Simulation summary

Compound  Space group  Method  Softest optical mode frequency at q = 0 (negative if unstable) [cm⁻¹]
Au2 Br2 Cl1 Na1  P3m1  PBE  -76.98